| Crystal | Symmetry | Theory | Resistivity at 300 K with current parallel to a [μΩ·cm] | ρ (I ∥ b) at 300 K [μΩ·cm] | Electrical resistivity along the c axis at 300 K [μΩ·cm] |
|---|---|---|---|---|---|
| BaCd2 | Imma | DFT (r2SCAN) | 62 | 95 | 80 |